Computed values

We ran r2SCAN ΔSCF on r2SCAN+rVV10 geometries on a Hf atom (bonded to 3 N and 2 C, and to 2 Si of the surface) of intact adsorbed HfCp(NMe2)3 on clean C54-TiSi2(001) (θ = 0.64 nm⁻²) (remark: not checked against measurements; the thin slab distorts; the surface is metastable, as it has a lower form; partly dissociated, with a bond stretched by over 18%; less sure for a transition metal in a compound) and found that its core-level Hf 4f7/2 binding-energy shift (relative to Hf bonded to 3 N and 5 C in gaseous HfCp(NMe2)3, after adding the adsorbate-free surface's work function) is -1.09 eV, its initial-state part of the Hf 4f7/2 shift (relative to Hf bonded to 3 N and 5 C in gaseous HfCp(NMe2)3, after adding the adsorbate-free surface's work function) is 1.55 eV and its final-state (screening) part of the Hf 4f7/2 shift (relative to Hf bonded to 3 N and 5 C in gaseous HfCp(NMe2)3, after adding the adsorbate-free surface's work function) is -2.64 eV.

When the gas-phase reaction RhCl(CO)2 → RhCl(CO) + CO is calculated with a collision-limit estimate on ωB97M-V//PBE0-D3(BJ) (remark: not checked against measurements; unsure, as CCSD(T) disagrees; spin-orbit coupling is treated only roughly), the maximum possible log10 k∞ at 200 °C, k∞ in s⁻¹ is -1.1, the maximum possible log10 k∞ at 300 °C, k∞ in s⁻¹ is 2.1 and the maximum possible log10 k∞ at 400 °C, k∞ in s⁻¹ is 4.4.

When the reaction O-H* + SiH2I2 → O-SiHI2* + H2 on a-SiO2 with a surface OH coverage of 4.1 per nm² (1.45 nm² supercell) is calculated with rev-vdW-DF2//r2SCAN+rVV10 (remark: not checked against measurements; one patch of a glass that a learned potential made; the slab has a lower form), the ΔE, separated reactants → adsorbed products is -1.02 eV, the reaction energy including product desorption, relative to the separated reactants is -0.98 eV and the byproduct desorption energy, E_des is 0.05 eV.

We ran HSE06 on r2SCAN geometries on an O atom (bonded to 4 In at 2.09 to 2.21 Å) in underdense amorphous InGaZnO4 of density 5.53 g/cm³ (melt-quench model no. 7, without defects) (remark: such values missed their lab check; a learned potential made the glass) and found that its NQCC C_Q for ¹⁷O is -1.68 MHz.

When the gas-phase dissociative electron attachment e⁻ + BMe2(NEtMe) → BMe(NEtMe)⁻ + CH3 is calculated with CCSD(T)//ωB97X-D3(BJ) (remark: not checked against measurements), the Eth (thermochemical, 0 K) is 4.32 eV.

When the gas-phase reaction TiI(NMe2)3 → Ti(NMe2)3 + I is calculated with a collision-limit estimate on r2SCAN-D4//PBE0-D3(BJ) (remark: not checked against measurements), the maximum possible log10 k∞ at 200 °C, k∞ in s⁻¹ is -21.7, the maximum possible log10 k∞ at 300 °C, k∞ in s⁻¹ is -15.0 and the maximum possible log10 k∞ at 400 °C, k∞ in s⁻¹ is -10.2.

We ran r2SCAN+rVV10 on AlMe2(OiPr) adsorbed on bare bixbyite Y2O3(111) (0.52 intact molecules per nm²) and found that its energy cost of deforming the surface to its adsorbed geometry is 0.41 eV, its E_def(adsorbate) is 0.86 eV, its interaction energy of the deformed adsorbate and surface is -5.05 eV and its Ec^nl contribution to E_ads is -0.55 eV.

We ran rev-vdW-DF2//r2SCAN+rVV10 on the etch step (*Ge)3GeCl + HF(g) → (*Ge)2GeClF + *GeH (HF breaking the Ge-Ge back bond) on Ge(111), with one Cl on each top Ge atom (1.25 nm² cell) (remark: r2SCAN+rVV10 missed its lab check on barriers) and found that its forward barrier from the adsorbed state is 2.26 eV, its relative TS energy (separated reactants = 0) is 2.14 eV and its reverse barrier height is 1.19 eV.

We ran a collision-limit estimate on PBE0-D3(BJ) on the gas-phase reaction Zr(CH2tBu)Cl3 → ZrCl3 + CH2tBu (remark: not checked against measurements) and found that its maximum possible log10 k∞ at 200 °C, k∞ in s⁻¹ is -10.8, its maximum possible log10 k∞ at 300 °C, k∞ in s⁻¹ is -5.5 and its maximum possible log10 k∞ at 400 °C, k∞ in s⁻¹ is -1.7.

When SiO surface species on an WSi2(112) slab (tetragonal, Si-terminated) is calculated with r2SCAN+rVV10//rev-vdW-DF2 (remark: the same calculation in rev-vdW-DF2 missed its lab check on binding energies), the adsorption Gibbs free energy ΔG_ads(T, p) at T = 200 °C and p = 10 Pa, harmonic approximation is -1.59 eV, the adsorption Gibbs free energy ΔG_ads(T, p) at T = 300 °C and p = 10 Pa, harmonic approximation is -1.35 eV and the adsorption Gibbs free energy ΔG_ads(T, p) at T = 400 °C and p = 10 Pa, harmonic approximation is -1.10 eV.

We ran hybrid DFT (HSE06) on interstitial H in amorphous In-Zn oxide (In:Zn = 1:2) (156-atom sample no. 6) (remark: a learned potential made the glass; the activation energy is too high, to judge by measurements) and found that its long-range migration barrier from the lowest-energy site, charge state +1 is 1.36 eV.

When V_In near the a-HfO2/a-In3GaZn2O8 interface (3.2 angstroms inside the In3GaZn2O8 (amorphous) from interface 1) is calculated with DFT (r2SCAN) (remark: one site in one model; the glass itself may hold the carrier; the same calculation in HSE06 missed its lab check), the ε(-1/-3) − E_VBM, a-In3GaZn2O8 is 0.78 eV.

When the reaction [C4H9O3P]H* + Hf(NMe2)4 → [C4H9O3P]Hf(NMe2)3* + HNMe2 (Hf(NMe2)4 = tetrakis(dimethylamido)hafnium) at a full inhibitor layer of butylphosphonic acid (bound by BuPO3H2 + OH* → PC4H10O3* + H2O; 4.7 per nm²) on a-Ta2O5 with a surface OH coverage of 4.7 per nm² (1.27 nm² supercell) is calculated with optB88-vdW//r2SCAN+rVV10 (remark: not checked against measurements; one patch of a glass that a learned potential made; the slab has a lower form), the ΔE, separated reactants → adsorbed products is 0.13 eV.

We ran r2SCAN + Boltzmann transport with a constant mean free path on TaNiP (Pnma, No. 62) (r²SCAN geometry, b < a < c setting) (remark: this method missed its lab check; the bands' parts of the mean Hall coefficient nearly cancel, so unequal scattering could change even its sign) and found that its Hall carrier density at 295 K from the absolute value of the average Hall coefficient is 0.492 ×10²² cm⁻³ and its 295 K Hall mobility per nm of MFP is 2.99 cm2/V·s.

We ran r2SCAN+rVV10 on a substrate-free HfO2 film with a thickness of 8 cation layers, cut parallel to the (011) plane of the polar Pca21 crystal (polarization along c, 1 F⁻ adsorbed on the positive surface and 1 O replaced by F on the negative surface per 37 Å² cell) (remark: not checked against measurements) and found that its effective coordination number (ECoN) of cation layer 7 from the positive polar face is 6.8 and its effective coordination number (ECoN) of cation layer 8 from the positive polar face is 5.3.

When an O atom (bonded to 3 Hf at 2.07 to 2.23 Å; 5.0 Å into the amorphous HfO2 from the electrode's outer plane) in a stack of amorphous HfO2 sandwiched between W(110) electrodes with 6.2 additional O atoms/nm² is calculated with LAK ΔSCF on r2SCAN geometries (remark: atoms' shifts narrowly missed their lab check; one small model of the interface; the stack has a lower, rebuilt form; the oxide's binding energies are probably too high), the EB(O 1s) relative to EF, calibrated to one measured peak is 531.01 eV.

We ran harmonic transition-state theory on RPBE//rev-vdW-DF2 on the reaction IrCp(CO)2* → Ir(cyclo[CCHCHCHCH])(CO)2* + H* on Ir(211) (remark: it probably has a faster way to split) and found that its log10(k_rev/s⁻¹) at 300 °C, per site at unit coverages is 0.9 and its log10 of the reaction probability per incident gas molecule at 300 °C is 0.0.

When a 3-atom Ti cluster on monolayer WSe2 (unreacted with the surface) is calculated with DFT (PBEsol) (remark: the same calculation in r2SCAN+rVV10 missed its lab check; rests on an intact structure that is metastable against reacting with the surface), the energy of the heaped or upright form less the flat-lying form is 2.52 eV.

We ran HISS on a stack of nitrided GeO2 on Ge(001) (at interface 2) (remark: one small model of the interface; the same calculation in HSE06 missed its lab check) and found that its VBO (VBM of Ge minus VBM of amorphous GeO2) is 3.85 eV and its conduction band edge offset between Ge and amorphous GeO2 (positive when the Ge edge is lower) is 1.50 eV.

We ran r2SCAN+rVV10 on the reaction P=O + NH3 → P(NH2)-OH of one molecule with one P=O bond in P-doped amorphous SiO2 (PSG) with eight Si atoms for every P atom (simulation cell Si32P4O74) (at one representative 1.46 Å bond, attacked P with P–O bond lengths of 1.46, 1.55, 1.57 and 1.57 Å, double-bonded O bound to 1 P) (remark: barely checked against measurements; the glass is a bond-switching model; other bonds change too; probably about 0.2 eV too low, to judge by coupled cluster on molecules; includes the molecule's move from another atom, where it may react more easily) and found that its activation energy relative to the molecule's lowest-energy state next to the bond is 2.04 eV.

When vacancy-compensated antipolar Pbca-ZrO2 (6.25 cation% Gd, 3.12 cation% Si, 1.56% of O sites vacant) (stress-free, Zr29Gd2SiO63 SQS supercell, one configuration) is calculated with r2SCAN+rVV10, the effective coordination number around Gd is 6.8, the average bond length of Gd is 2.305 Å, the effective coordination number around Zr is 6.6, the average bond length of Zr is 2.144 Å, the effective coordination number around Si is 4.0 and the average bond length of Si is 1.683 Å.

We ran r2SCAN+rVV10//rev-vdW-DF2 on CH3CHO* → CH3CO* + H* on Ru(10-15) (remark: not checked against measurements) and found that its reaction energy at infinite separation of the adsorbed species is -0.32 eV.

We ran r2SCAN on r2SCAN+rVV10 geometries on La-for-Hf substitution at the (010)-plane 180° ferroelectric domain wall in o-phase (Pca2_1) HfO2 (tetragonal mode preserved across the wall, polar layers in registry, charge state -1, defect at (0, 0, 0) in the nonpolar parent cell, one defect per 106 Å² of wall, wall motion with O remaining inside its cation tetrahedron) (remark: not checked against measurements; uncorrected for its images' field, which can attract the wall) and found that its energy barrier for the domain wall to step through the defect in the easier direction is 0.199 eV, its activation energy for the domain wall to step through the defect (harder direction) is 0.616 eV, its highest overall energy barrier for domain-wall motion past the defect in the easier direction is 0.786 eV and its overall DW propagation barrier across the defect site (harder direction) is 0.934 eV.

We ran rev-vdW-DF2 with HSE06 band edges on an interstitial K atom in c-diindium trioxide (chemical potentials referenced to the elemental phases) (remark: a lower state may be missing; not checked against measurements) and found that its formation energy with the Fermi level at midgap is 1.34 eV and its thermodynamically stable charge state at EF = E_VBM + Eg/2 is 1 e.